## Zr$_{2}$Ag (space group I4/mmm, no. 139)
DFT (PBE) results
calculated band gap E$_{g}$: 0.00 eV

## Ti$_{2}$VCN$_{2}$ (space group I4/mmm, no. 139)
DFT (PBE) results
ΔH$_{f}$: -1.32 eV/atom